Simulation summary

We ran DFT-r2SCAN on Sr2Pd4Sn3Bi [P-4m2, No. 115] and found that its mean net atomic charge of Sr from Bader analysis is 1.44 e, its mean net atomic charge of Pd from Bader analysis is -0.83 e, its mean net atomic charge of Sn from Bader analysis is 0.16 e and its mean net atomic charge of Bi from Bader analysis is -0.03 e. We ran DFT-r2SCAN on YPt6Cu [P4/mmm, No. 123] and found that its mean net atomic charge of Y from Bader analysis is 1.80 e, its mean net atomic charge of Pt from Bader analysis is -0.38 e and its mean net atomic charge of Cu from Bader analysis is 0.49 e. When Fr2H2Po [C2/c, No. 15] is calculated with r2SCAN+rVV10, the mean net atomic charge of Fr from Bader analysis is 0.72 e, the mean net atomic charge of H from Bader analysis is -0.02 e and the mean net atomic charge of Po from Bader analysis is -1.40 e. We ran DFT-r2SCAN on Li6TeS2 [I4/mmm] and found that its mean net atomic charge of Li from Bader analysis is 0.88 e, its mean net atomic charge of Te from Bader analysis is -1.73 e and its mean net atomic charge of S from Bader analysis is -1.77 e. When La2MgGa2 [P4/mbm, No. 127] is calculated with DFT-r2SCAN, the mean net atomic charge of La from Bader analysis is 1.22 e, the mean net atomic charge of Mg from Bader analysis is 0.81 e and the mean net atomic charge of Ga from Bader analysis is -1.63 e. We ran r2SCAN+U+rVV10 on WSe6ICl6 [P-1] and found that its mean net atomic charge of W from Bader analysis is 2.37 e, its mean net atomic charge of Se from Bader analysis is 0.12 e, its mean net atomic charge of I from Bader analysis is 0.15 e and its mean net atomic charge of Cl from Bader analysis is -0.54 e. When CsNaAg2I4 [I222] is calculated with r2SCAN+rVV10, the mean net atomic charge of Cs from Bader analysis is 0.81 e, the mean net atomic charge of Na from Bader analysis is 0.86 e, the mean net atomic charge of Ag from Bader analysis is 0.29 e and the mean net atomic charge of I from Bader analysis is -0.56 e. We ran r2SCAN+U on ZnNiTi(PO4)3 [R3c, No. 161] and found that its mean net atomic charge of Zn from Bader analysis is 1.48 e, its mean net atomic charge of Ni from Bader analysis is 1.58 e, its mean net atomic charge of Ti from Bader analysis is 2.49 e, its mean net atomic charge of P from Bader analysis is 3.90 e and its mean net atomic charge of O from Bader analysis is -1.44 e. When BeN6O14 [Fdd2, No. 43] is calculated with r2SCAN+rVV10, the mean net atomic charge of Be from Bader analysis is 1.76 e, the mean net atomic charge of N from Bader analysis is 0.92 e and the mean net atomic charge of O from Bader analysis is -0.52 e. When Na2CaPuBr8 [P2/m, No. 10] is calculated with r2SCAN+U, the mean net atomic charge of Na from Bader analysis is 0.88 e, the mean net atomic charge of Ca from Bader analysis is 1.58 e, the mean net atomic charge of Pu from Bader analysis is 2.13 e and the mean net atomic charge of Br from Bader analysis is -0.68 e. When C4H14I6N2Pb [P21/c, No. 14] is calculated with r2SCAN+rVV10, the mean net atomic charge of N from Bader analysis is -1.12 e, the mean net atomic charge of H from Bader analysis is 0.24 e, the mean net atomic charge of Pb from Bader analysis is 1.01 e, the mean net atomic charge of C from Bader analysis is 0.04 e and the mean net atomic charge of I from Bader analysis is -0.39 e. When La3AsS2 [Immm] is calculated with r2SCAN+rVV10, the mean net atomic charge of La from Bader analysis is 1.61 e, the mean net atomic charge of As from Bader analysis is -1.80 e and the mean net atomic charge of S from Bader analysis is -1.52 e. We ran DFT-r2SCAN on IrP2O7 [P-1, No. 2] and found that its mean net atomic charge of Ir from Bader analysis is 2.01 e, its mean net atomic charge of P from Bader analysis is 3.88 e and its mean net atomic charge of O from Bader analysis is -1.40 e. When C11H16N2O4S [P21, No. 4] is calculated with r2SCAN+rVV10, the mean net atomic charge of C from Bader analysis is 0.49 e, the mean net atomic charge of H from Bader analysis is 0.13 e, the mean net atomic charge of O from Bader analysis is -1.22 e, the mean net atomic charge of N from Bader analysis is -1.35 e and the mean net atomic charge of S from Bader analysis is 0.00 e. When AgCd2GaSe4 [Cm, No. 8] is calculated with r2SCAN+rVV10, the mean net atomic charge of Ag from Bader analysis is 0.33 e, the mean net atomic charge of Cd from Bader analysis is 0.80 e, the mean net atomic charge of Ga from Bader analysis is 1.09 e and the mean net atomic charge of Se from Bader analysis is -0.75 e. We ran DFT-r2SCAN on Y5S6 [C2/m, No. 12] and found that its mean net atomic charge of Y from Bader analysis is 1.85 e and its mean net atomic charge of S from Bader analysis is -1.54 e. We ran r2SCAN+rVV10 on K4Ce3PuS8 [R-3m, No. 166] and found that its mean net atomic charge of K from Bader analysis is 0.81 e, its mean net atomic charge of Ce from Bader analysis is 1.88 e, its mean net atomic charge of Pu from Bader analysis is 1.84 e and its mean net atomic charge of S from Bader analysis is -1.34 e. We ran r2SCAN+rVV10 on RaSn5Br12 [C2/m, No. 12] and found that its mean net atomic charge of Ra from Bader analysis is 1.59 e, its mean net atomic charge of Sn from Bader analysis is 1.19 e and its mean net atomic charge of Br from Bader analysis is -0.63 e. We ran DFT-r2SCAN on Cu2In2SiS6 [Cc, No. 9] and found that its mean net atomic charge of Cu from Bader analysis is 0.57 e, its mean net atomic charge of In from Bader analysis is 1.32 e, its mean net atomic charge of Si from Bader analysis is 2.74 e and its mean net atomic charge of S from Bader analysis is -1.09 e. We ran r2SCAN+U on CaZnV2O6 [P-1] and found that its mean net atomic charge of Ca from Bader analysis is 1.63 e, its mean net atomic charge of Zn from Bader analysis is 1.34 e, its mean net atomic charge of V from Bader analysis is 2.15 e and its mean net atomic charge of O from Bader analysis is -1.21 e. We ran DFT-r2SCAN on ScHfSnC [P63mc] and found that its mean net atomic charge of Sc from Bader analysis is 1.59 e, its mean net atomic charge of Hf from Bader analysis is 1.70 e, its mean net atomic charge of Sn from Bader analysis is -1.03 e and its mean net atomic charge of C from Bader analysis is -2.27 e. We ran DFT-r2SCAN on BaPtCuZn [R3m, No. 160] and found that its mean net atomic charge of Ba from Bader analysis is 1.25 e, its mean net atomic charge of Pt from Bader analysis is -1.25 e, its mean net atomic charge of Cu from Bader analysis is -0.20 e and its mean net atomic charge of Zn from Bader analysis is 0.21 e. When Ag6PaCl12 [R-3, No. 148] is calculated with r2SCAN+rVV10, the mean net atomic charge of Ag from Bader analysis is 0.68 e, the mean net atomic charge of Pa from Bader analysis is 2.64 e and the mean net atomic charge of Cl from Bader analysis is -0.56 e. We ran r2SCAN+rVV10 on Au3HfTe4 [P-43m, No. 215] and found that its mean net atomic charge of Au from Bader analysis is -0.46 e, its mean net atomic charge of Hf from Bader analysis is 1.80 e and its mean net atomic charge of Te from Bader analysis is -0.11 e.